Computed values

ordered LuTe₀.₅S₀.₅ (#160); PBEsol; min. optical phonon freq. at Γ (imag. as negative): 104.9 cm-1